DFT results

Cd2Hg3ZnTe6 (space group P3m1), P3m1 order with 20% unlike pairs
functional: PET-OMAD-S (machine-learned potential)
volume per atom: 33 Å³ per atom

ordered AlP0.5As0.25Sb0.25 (space group Pmm2), +1.5% uniaxial strain along [100]
functional: GFN1-xTB (tight binding)
volume per atom: 22 Å³ per atom

Al2NP (space group R3m), -0.75% biaxial strain in the (0001) plane
functional: PBE
volume per atom: 15 Å³ per atom

TaZrC2 (space group P4/mmm)
functional: TPSS
volume per atom: 12 Å³ per atom